SCAN predicts that RuMoV₂ (Fm-3m, #225) (under 4.5 GPa pressure) (remark: doubtful) has an average Fermi velocity of 3.161 10⁵ m/s. rev-vdW-DF2 gives NiAl3 (R-3m) (+0.75% biaxial strain in the (0001) plane) (remark: doubtful) an average Fermi velocity of 6.549 10⁵ m/s.